Computed values

Cs3 O5 Rb3 Zn2 (#8) by r2SCAN -> electron effective mass at 6° from [101] 0.38 m_e, electron effective mass along b 0.41 m_e, electron effective mass at 5° from [10−1] 0.48 m_e